Simulation summary

1. SiOCH model surface of methylated a-SiO2 (2.8 Si-CH3/nm², 1.4 OH/nm²), reaction C3H9Si* + H2 → C3H10Si + H* at a full inhibitor layer of hexamethyldisilazane (bound by SiMe3(NHSiMe3) + H* → SiC3H9* + SiC3H11N; 0.7 per nm²), 1.45 nm² surface unit cell: r2SCAN+rVV10 (remark: one patch of a glass that a learned potential made; the slab may have a lower form) Bader charge on the reacting O atom in the transition state -1.56 e, Bader charge on the reacting Si atom in the transition state 2.95 e
2. OH-terminated α-Al2O3(0001) with a bridging-OH coverage of 15.3 per nm², reaction O-H* + (O)2Hf(NEtMe)2* → (O)3Hf(NEtMe)* + HNEtMe (later ligand exchange; following O-H* + Hf(NEtMe)4 → O-Hf(NEtMe)3* + HNEtMe and then O-H* + O-Hf(NEtMe)3* → (O)2Hf(NEtMe)2* + HNEtMe; the grafted Hf is bonded to two O and one OH of the surface), surface cell area 1.37 nm²: r2SCAN+rVV10 Bader charge on the reacting O atom in the transition state -1.51 e, Bader charge on the reacting H atom in the transition state 0.57 e, Bader charge on the reacting Hf atom in the transition state 2.59 e, Bader charge on the reacting N atom in the transition state -1.25 e
3. non-crystalline HfO2 with 6.7 surface OH groups per square nanometer, reaction C2H5S* → C2H4 + S* + H* at a full inhibitor layer of ethanethiol (bound by EtSH + OH* → C2H5S* + H2O; 3.3 per nm²), 1.19 nm² surface unit cell: r2SCAN+rVV10 (remark: one patch of a glass that a learned potential made; the reference surface relaxed to a lower form) Bader charge on the reacting O atom in the transition state -1.31 e, Bader charge on the reacting S atom in the transition state -1.02 e, Bader charge on the reacting H atom in the transition state 0.48 e